Computed values

cobalt, thin (0001)-oriented layer, thickness ~12 Å, Rh replacing the outermost Co atoms / LDA / density of states within about 0.2 eV of the Fermi energy: 1.234 states/eV per atom / spin polarization near the Fermi level: -14.50 % / largest local magnetic moment (spin contribution): 1.736 Bohr magnetons